Calculated properties

When CdZnSe2 [P3m1] (ε_biax = -3.6% in the (0001) plane) is calculated with DFT-PBEsol, the E_strained − E_unstrained is 21.69 meV/atom and the average in-plane normal stress (+ tensile, − compressive) is -3.811 GPa.
When L10 MnGa (+2% uniaxial deformation along [110]) is calculated with PET-OMat-S (machine-learned potential) (remark: not the ground state; doubtful: it relaxed to a cell whose proportions differ from the given one's by over 8%), the E_strained − E_unstrained is 1.873 meV/atom and the uniaxial stress σ (positive in tension) is 2.239 GPa.
When tetragonal silver indium selenide (+2.4% uniaxial deformation along [001]) is calculated with SevenNet-l3i5 (machine-learned potential), the E_strained − E_unstrained is 1.158 meV/atom and the uniaxial stress σ (positive in tension) is 0.549 GPa.
When In4AlP4Sb [R3m] (+0.5% uniaxial deformation along [0001]) is calculated with DFT-r2SCAN, the E_strained − E_unstrained is 0.221 meV/atom and the uniaxial stress σ (positive in tension) is 0.566 GPa.
We ran SevenNet-0 (machine-learned potential) on RbAuF6 [R-3] (ε_biax = +0.5% in the (0001) plane) and found that its E_strained − E_unstrained is 0.081 meV/atom and its average in-plane normal stress (+ tensile, − compressive) is 0.149 GPa.
We ran rev-vdW-DF2 on Pt3SSe5 [P31m] ([11-20] axis strained by +1.5%, remaining dimensions unchanged) and found that its E_strained − E_unstrained is 2.400 meV/atom and its uniaxial stress σ (positive in tension) is 2.515 GPa.
When Ta6Mo [I4/mmm] ((110) in-plane biaxial strain of -4.5%, no out-of-plane cell relaxation) is calculated with PET-OMat-S (machine-learned potential), the E_strained − E_unstrained is 105.5 meV/atom and the average in-plane normal stress (+ tensile, − compressive) is -23.57 GPa.
When Ba3BiAs4 [Immm] (+2.25% uniaxial strain along [001], other dimensions held) is calculated with DFT-HSE06, the E_strained − E_unstrained is 3.441 meV/atom and the uniaxial stress σ (positive in tension) is 1.461 GPa.
When Cu4BeZnGe2Se6Te2 [Pm] (ε_biax = -1.6% in the (001) plane) is calculated with PET-OMat-S (machine-learned potential), the E_strained − E_unstrained is 4.454 meV/atom and the average in-plane normal stress (+ tensile, − compressive) is -1.950 GPa.
We ran PET-MAD-S 1.6+D3(BJ) (machine-learned potential) on Li4HF3 [Pm-3m] (+0.75% uniaxial deformation along [111]) and found that its E_strained − E_unstrained is 0.204 meV/atom and its uniaxial stress σ (positive in tension) is 1.093 GPa.
When Hf2ZrTiSi4 [Pm] ([100] axis strained by -4.5%, remaining dimensions unchanged) is calculated with SevenNet-0 (machine-learned potential), the E_strained − E_unstrained is 29.86 meV/atom and the uniaxial stress σ (positive in tension) is -13.04 GPa.
We ran PET-OMAD-S (machine-learned potential) on Mo6Al7 [R-3m] (+1% uniaxial deformation along [0001]) and found that its E_strained − E_unstrained is 1.312 meV/atom and its uniaxial stress σ (positive in tension) is 2.929 GPa.
When yttrium tantalate [Cmc21] (-3% uniaxial deformation along [001]) is calculated with PET-MAD-S 1.6+D3(BJ) (machine-learned potential), the E_strained − E_unstrained is 7.750 meV/atom and the uniaxial stress σ (positive in tension) is -6.148 GPa.
When Ca3Mg [Cmcm] (+1.5% uniaxial deformation along [001]) is calculated with DFT-r2SCAN (remark: doubtful), the E_strained − E_unstrained is 0.607 meV/atom.
We ran PET-OMAD-S (machine-learned potential) on RuO2 [P42/mnm] (+1% biaxial strain in the (110) plane, other dimensions held) and found that its E_strained − E_unstrained is 4.525 meV/atom and its average in-plane normal stress (+ tensile, − compressive) is 6.946 GPa.
We ran PET-OMat-S (machine-learned potential) on Hf2Ga3 [Cmcm] (+1.5% uniaxial strain along [010]) and found that its E_strained − E_unstrained is 1.143 meV/atom and its uniaxial stress σ (positive in tension) is 1.642 GPa.